{"compound": "glassy Ga2O3", "system": "H atom (of a hydroxyl; nearest O at 1.009 and 1.60 Å; its O has Ga at 1.86 Å (which has 4 O), Ga at 1.95 Å (5 O)) at an O vacancy holding two H (charge +2; as one H on metal and a hydroxyl; the missing O was bonded to 3 Ga; nearest metals Ga at 1.7 Å, Ga at 2.1 Å, Ga at 2.9 Å, Ga at 3.3 Å and Ga at 3.4 Å)", "method": "HSE06 on r2SCAN geometries", "remark": "such values missed their lab check, which had only other elements; a learned potential made the glass", "²H NMR quadrupolar coupling parameter C_Q [MHz]": 0.173, "EFG asymmetry parameter η": 0.08}
{"compound": "amorphous Ga-Zn oxide (Ga:Zn = 1:5)", "system": "H atom (of a hydroxyl; nearest O at 0.991 and 1.77 Å; its O has Zn at 1.92 Å (which has 4 O), Zn at 1.95 Å (4 O)) at interstitial H (charge +1; as a hydroxyl; nearest metals Zn at 2.5 Å, Zn at 2.5 Å, Zn at 2.6 Å, Zn at 2.8 Å and Zn at 2.9 Å)", "method": "r2SCAN", "remark": "such values missed their lab check, which had only other elements; a learned potential made the glass; includes a lasting rearrangement of the glass", "²H NMR quadrupolar coupling parameter C_Q [MHz]": 0.216, "EFG asymmetry parameter η": 0.06}
{"compound": "a-In-Ga-O (cation ratio In:Ga = 3:1)", "system": "H atom (neighbours In at 1.85 Å (which has 5 O), In at 1.97 Å (4 O); nearest O at 2.83 and 2.89 Å) at an O vacancy holding one H (charge -1; as H on metal; the missing O was bonded to 3 In and 1 Ga; nearest metals In at 2.1 Å, In at 2.2 Å, Ga at 2.5 Å, In at 2.7 Å and In at 3.6 Å)", "method": "LAK on r2SCAN geometries", "remark": "such values missed their lab check, which had only other elements; a learned potential made the glass; it may ionize in a larger cell; metals trap two of the electrons, and in HSE06 such forms are almost never as stable as charge +1", "²H NMR quadrupolar coupling parameter C_Q [MHz]": 0.067, "EFG asymmetry parameter η": 0.14}
{"compound": "amorphous In-Zn oxide (In:Zn = 2:1)", "system": "H atom (of a hydroxyl; nearest O at 0.991 and 1.71 Å; its O has In at 2.18 Å (which has 5 O), In at 2.22 Å (4 O), In at 2.59 Å (6 O)) at an O vacancy holding two H (charge +2; as one H on metal and a hydroxyl; the missing O was bonded to 4 In; nearest metals In at 1.9 Å, In at 2.4 Å, In at 2.5 Å, In at 2.9 Å and Zn at 3.5 Å)", "method": "LAK on r2SCAN geometries", "remark": "such values missed their lab check, which had only other elements; a learned potential made the glass", "²H NMR quadrupolar coupling parameter C_Q [MHz]": 0.214, "EFG asymmetry parameter η": 0.10}
{"compound": "amorphous In-Ga-Zn oxide (In:Ga:Zn = 4:2:3)", "system": "H atom (neighbours Zn at 1.64 Å (which has 3 O), Zn at 1.89 Å (3 O); nearest O at 2.58 and 2.69 Å) at an O vacancy holding one H (charge -1; as H on metal; the missing O was bonded to 1 In, 1 Ga and 2 Zn; nearest metals Zn at 1.6 Å, Ga at 1.7 Å, Zn at 2.0 Å, In at 2.6 Å and Zn at 3.2 Å)", "method": "HSE06 on r2SCAN geometries", "remark": "such values missed their lab check, which had only other elements; a learned potential made the glass; it may ionize in a larger cell; metals trap two of the electrons, and in HSE06 such forms are almost never as stable as charge +1", "²H NMR quadrupolar coupling parameter C_Q [MHz]": 0.053, "EFG asymmetry parameter η": 0.34}
{"compound": "melt-quenched amorphous InGaZnO4 (quench rate 3 K/ps)", "system": "H atom (neighbours In at 1.76 Å (which has 4 O); nearest O at 2.60 and 2.62 Å) at an O vacancy holding two H (charge 0; as two H on metals; the missing O was bonded to 2 In and 2 Zn; nearest metals In at 2.0 Å, Zn at 2.0 Å, Zn at 2.2 Å, In at 2.7 Å and Ga at 3.3 Å)", "method": "r2SCAN", "remark": "such values missed their lab check, which had only other elements; a learned potential made the glass", "²H NMR quadrupolar coupling parameter C_Q [MHz]": 0.051, "EFG asymmetry parameter η": 0.22}
{"compound": "a-In–Ga–Zn–O with cation ratio In:Ga:Zn = 2:1:1", "system": "H atom (neighbours Ga at 1.57 Å (which has 3 O), Ga at 2.02 Å (4 O); nearest O at 2.52 and 2.52 Å) at an O vacancy holding one H (charge -1; as H on metal; the missing O was bonded to 1 In and 2 Ga; nearest metals Ga at 1.9 Å, Ga at 2.0 Å, In at 2.3 Å, In at 3.0 Å and Zn at 3.5 Å)", "method": "HSE06 on r2SCAN geometries", "remark": "such values missed their lab check, which had only other elements; a learned potential made the glass; it may ionize in a larger cell; metals trap two of the electrons, and in HSE06 such forms are almost never as stable as charge +1", "²H NMR quadrupolar coupling parameter C_Q [MHz]": 0.087, "EFG asymmetry parameter η": 0.12}
{"compound": "a-In–Ga–Zn–O with cation ratio In:Ga:Zn = 5:1:6", "system": "H atom (neighbours In at 1.77 Å (which has 4 O); nearest O at 2.61 and 2.74 Å) at an O vacancy holding two H (charge 0; as two H on metals; the missing O was bonded to 1 In and 2 Zn; nearest metals Zn at 1.9 Å, In at 2.1 Å, Zn at 2.1 Å, Zn at 2.8 Å and Zn at 3.0 Å)", "method": "LAK on r2SCAN geometries", "remark": "such values missed their lab check, which had only other elements; a learned potential made the glass; includes a lasting rearrangement of the glass", "²H NMR quadrupolar coupling parameter C_Q [MHz]": 0.053, "EFG asymmetry parameter η": 0.03}
{"compound": "amorphous In-Zn oxide (In:Zn = 1:5)", "system": "H atom (of a hydroxyl; nearest O at 0.993 and 1.67 Å; its O has Zn at 1.97 Å (which has 4 O), Zn at 2.09 Å (4 O), Zn at 2.22 Å (5 O)) at interstitial H (charge +1; as a hydroxyl; nearest metals Zn at 2.3 Å, Zn at 2.4 Å, Zn at 2.5 Å, Zn at 2.5 Å and Zn at 2.8 Å)", "method": "LAK on r2SCAN geometries", "remark": "such values missed their lab check, which had only other elements; a learned potential made the glass", "²H NMR quadrupolar coupling parameter C_Q [MHz]": 0.206, "EFG asymmetry parameter η": 0.06}
{"compound": "a-In-Ga-O (cation ratio In:Ga = 1:2)", "system": "H atom (neighbours Ga at 1.72 Å (which has 4 O), In at 2.11 Å (5 O); nearest O at 2.43 and 2.49 Å) at interstitial H (charge -1; as H on metal; nearest metals Ga at 1.7 Å, In at 2.1 Å, Ga at 2.5 Å, Ga at 3.1 Å and Ga at 3.4 Å)", "method": "HSE06 on r2SCAN geometries", "remark": "such values missed their lab check, which had only other elements; a learned potential made the glass; usually not the lowest form at this charge", "²H NMR quadrupolar coupling parameter C_Q [MHz]": 0.037, "EFG asymmetry parameter η": 0.75}
{"compound": "a-In–Ga–Zn–O with cation ratio In:Ga:Zn = 3:1:1", "system": "H atom (neighbours In at 1.91 Å (which has 5 O), In at 2.08 Å (5 O), In at 2.37 Å (5 O); nearest O at 2.55 and 2.64 Å; H at 2.30 Å) at an O vacancy holding two H (charge 0; as two H on metals; the missing O was bonded to 3 In and 1 Zn; nearest metals In at 2.1 Å, In at 2.1 Å, Zn at 2.3 Å, In at 2.5 Å and Zn at 2.9 Å)", "method": "HSE06 on r2SCAN geometries", "remark": "such values missed their lab check, which had only other elements; a learned potential made the glass", "²H NMR quadrupolar coupling parameter C_Q [MHz]": 0.050, "EFG asymmetry parameter η": 0.30}
{"compound": "a-In–Ga–Zn–O with cation ratio In:Ga:Zn = 2:1:3", "system": "H atom (neighbours Ga at 1.59 Å (which has 3 O); nearest O at 2.56 and 2.75 Å) at an O vacancy holding one H (charge -1; as H on metal; the missing O was bonded to 2 In and 1 Ga; nearest metals Ga at 2.0 Å, In at 2.4 Å, In at 2.4 Å, Zn at 3.1 Å and Ga at 3.1 Å)", "method": "HSE06 on r2SCAN geometries", "remark": "such values missed their lab check, which had only other elements; a learned potential made the glass; it may ionize in a larger cell; metals trap two of the electrons, and in HSE06 such forms are almost never as stable as charge +1; includes a lasting rearrangement of the glass", "²H NMR quadrupolar coupling parameter C_Q [MHz]": 0.072, "EFG asymmetry parameter η": 0.10}
{"compound": "amorphous Ga-Zn oxide (Ga:Zn = 1:1)", "system": "H atom (of a hydroxyl; nearest O at 0.984 and 1.81 Å; its O has Zn at 1.89 Å (which has 2 O), Zn at 1.97 Å (4 O)) at interstitial H (charge -1; as a hydroxyl; nearest metals Zn at 2.3 Å, Zn at 2.4 Å, Ga at 2.6 Å, Zn at 2.9 Å and Ga at 2.9 Å)", "method": "HSE06 on r2SCAN geometries", "remark": "such values missed their lab check, which had only other elements; a learned potential made the glass; metals trap two of the electrons; includes a lasting rearrangement of the glass", "²H NMR quadrupolar coupling parameter C_Q [MHz]": 0.239, "EFG asymmetry parameter η": 0.03}
{"compound": "a-In–Ga–Zn–O with cation ratio In:Ga:Zn = 1:3:6", "system": "H atom (of a hydroxyl; nearest O at 1.005 and 1.71 Å; its O has Ga at 1.92 Å (which has 4 O), Zn at 2.05 Å (4 O), Zn at 2.16 Å (4 O)) at an O vacancy holding two H (charge +2; as one H on metal and a hydroxyl; the missing O was bonded to 4 Zn; nearest metals Zn at 1.8 Å, Zn at 2.1 Å, Zn at 2.7 Å, Zn at 2.9 Å and Ga at 3.5 Å)", "method": "HSE06 on r2SCAN geometries", "remark": "such values missed their lab check, which had only other elements; a learned potential made the glass", "²H NMR quadrupolar coupling parameter C_Q [MHz]": 0.183, "EFG asymmetry parameter η": 0.01}
{"compound": "a-In-Zn-O (cation ratio In:Zn = 1:2)", "system": "H atom (of a hydroxyl; nearest O at 1.016 and 1.61 Å; its O has Zn at 1.88 Å (which has 4 O), In at 2.13 Å (5 O)) at interstitial H (charge +1; as a hydroxyl; nearest metals Zn at 2.3 Å, In at 2.7 Å, Zn at 2.8 Å, In at 2.9 Å and Zn at 3.0 Å)", "method": "r2SCAN", "remark": "such values missed their lab check, which had only other elements; a learned potential made the glass; includes a lasting rearrangement of the glass", "²H NMR quadrupolar coupling parameter C_Q [MHz]": 0.158, "EFG asymmetry parameter η": 0.08}
{"compound": "a-In-Zn-O (cation ratio In:Zn = 1:1)", "system": "H atom (neighbours Zn at 1.68 Å (which has 3 O), In at 2.08 Å (5 O); nearest O at 2.74 and 2.76 Å) at an O vacancy holding one H (charge +1; as H on metal; the missing O was bonded to 2 In and 2 Zn; nearest metals Zn at 1.9 Å, In at 2.1 Å, Zn at 2.6 Å, In at 3.0 Å and In at 3.6 Å)", "method": "HSE06 on r2SCAN geometries", "remark": "such values missed their lab check, which had only other elements; a learned potential made the glass", "²H NMR quadrupolar coupling parameter C_Q [MHz]": 0.047, "EFG asymmetry parameter η": 0.36}